DFT results

[ωB97M-V//PBE0-D3(BJ)] the gas-phase reaction [GaMe2(NMe2)]2 → 2 GaMe2(NMe2) (remark: not checked against measurements): dissociation enthalpy at 298 K = 188.3 kJ/mol, Gibbs energy of reaction at 298 K and 1 bar = 122 kJ/mol, Gibbs energy of reaction at 500 K and 1 bar = 80 kJ/mol, Gibbs energy of reaction at 700 K and 1 bar = 40 kJ/mol
[r2SCAN] HfO2 (Pca21), Si on Hf's site next to interstitial H, charge -1, C1 symmetry, atom: the defect's H, with 1 Si as neighbours: single-atom (Einstein) wavenumber (stiffest axis, with all other atoms held) = 2699 cm-1, single-atom (Einstein) wavenumber (middle axis, with all other atoms held) = 937 cm-1, single-atom (Einstein) wavenumber (softest axis, with all other atoms held) = 892 cm-1